DFT results

Fe₂RuIr₈ (space group C2/m) | DFT (LDA) (remark: not the ground state; doubtful: it includes the strain energy of another functional's geometry) | energy of mixing from Fe3Ir8 and Ru3Ir8 in the C2/m structure: 0.386 meV/atom